Computed values

compound, symmetry, case, method, remark, result
BaSn2O3, Imma, "(100) surface, 9.2 Å film", r2SCAN, -, ionization energy 4.4 eV
cubic TiRuNiAl, "F-43m, no. 216", "neutral antisite Al on the Ti sublattice, calculated in a cell of 32 atoms", r2SCAN, -, mean outward shift of the defect site's first shell of neighbours -0.018 Å; largest shift of a host atom 0.027 Å
hexagonal ScMoC2, "P63/mmc, no. 194", "(11-20) facet, t_film = 6.2 Å", r2SCAN, -, surface energy 2.7 J/m2
rhombohedral BiSbTe3, "R3m, no. 160", -, r²SCAN+D4, doubtful: it includes the strain energy of another functional's geometry, energy of formation -0.2 eV/atom
tetragonal LaIrSbO, "P4/nmm, no. 129", "(100) facet, t_film = 10.5 Å", LDA, -, density of states within about 0.2 eV of the Fermi level 0.308 states/eV per atom
tetragonal RhIn2, "I4/mcm, no. 140", -, OFR2, doubtful: it includes the strain energy of another functional's geometry, energy of formation -0.4 eV/atom
CeCu2Si2, -, "slab model of the (100) surface, thickness ~8 Å, La replacing the outermost Ce atoms", HSE12s, -, work function 3.8 eV
hexagonal Ti4ZnGeC2, "P-6m2, no. 187", "(11-20) facet, t_film = 4.6 Å", LDA, -, work function 3.6 eV
Al4As3Sb, P3m1, "neutral Al interstitial, 64-atom cell, from the pure elements", LDA, doubtful: it includes the strain energy of another functional's geometry, defect formation energy 2.3 eV
α-NiMoO4, -, "Pt at the Ni position (site 2 of 2), 1 in every 4 substituted", r2SCAN, -, net spin moment of the cell 6 μB; largest spin moment on one atom 1.661 μB
Y3Co2, -, "slab model of the (0001) surface, thickness ~12 Å, La replacing the outermost Y atoms", vdW-DF-cx+U+SOC, -, density of states within about 0.2 eV of the Fermi level 0.588 states/eV per atom
φ-AgIn2, I4/mcm, -, HISS, doubtful, density of states within about 0.4 eV of the Fermi level 0.303 states/eV per atom
hexagonal Sc3As2Te, "P63/mmc, no. 194", "Se at the Te position, 1 in every 8 substituted", r2SCAN, -, lattice constant a 3.944 Å; lattice constant c 19.47 Å; mean distance from the doped site to its 6 nearest neighbours 2.895 Å; change in volume per atom -0.779 %
wurtz-stannite Ag2CdSiS4, -, "Ta at the Cd position, 1 in every 4 substituted", r2SCAN, -, lattice constant a 7.559 Å; lattice constant b 7.105 Å; lattice constant c 6.515 Å; mean distance from the doped site to its 4 nearest neighbours 2.378 Å; change in volume per atom -1.712 %
tetragonal CaZrCu2, "P4/mmm, no. 123", "Sc at the Zr position, 1 in every 8 substituted", r2SCAN, -, lattice constant a 3.375 Å; lattice constant c 6.880 Å; mean distance from the doped site to its 8 nearest neighbours 2.770 Å; change in volume per atom -0.105 %
trigonal InAl2PSb2, "P3m1, no. 156", "(11-20) facet, t_film = 6.4 Å", PBEsol, -, surface energy 0.5 J/m2